DFT results

When VIn2AlO6 (R3) is calculated with r2SCAN+rVV10, the largest spin moment on one atom is 1.633 μB. We ran PBEsol on S on the Cl site in a sheet of LiO2Cl (1 in 8) (remark: doubtful: two programs disagree under PBEsol) and found that its largest spin moment on one atom is 0.340 μB.